Within r2SCAN+rVV10//rev-vdW-DF2, the dissociation of SiClI* into SiCl* and I* on the Si-terminated TiSi(210) surface (lattice parameters b < c < a) (remark: the same calculation in rev-vdW-DF2 missed its lab check) is found to have a transition-state energy relative to the adsorbed reactant of 0.17 eV.
Within r2SCAN on r2SCAN+rVV10 geometries, a Mo atom (in Cl2MoO; bonded to O and 2 Cl, and to Si of the surface) of reacted MoOCl4 (split into Cl2MoO (on Si) and 2 × Cl (on Si)) on bare Si(100) in the p(2×2) buckled-dimer reconstruction (surface concentration Γ = 0.85 nm⁻²) (remark: other products may be lower) is found to have a ground-state partial charge on Mo from Bader analysis of 1.22 e.